Simulation summary

Formula, Case, Functional, Remark, Harmonic vibrational wavenumber ν̃ [cm-1], Harmonic vibrational frequency upon H-to-D isotopic substitution [cm-1]
a-SiO2 terminated by OH at an areal density of 4.1 nm⁻², "band of the O-H stretch of hydrogen-bonded OH bonded to Si (one mode per cell) at the reacting site after the step O-H* + SiMe3Cl → O-SiMe2Cl* + CH4, 1.5 nm² supercell", r²SCAN+rVV10, "such values missed their lab check in r2SCAN+rVV10; one small patch, and a learned potential made the glass; the product may have lower forms", 3583, 2611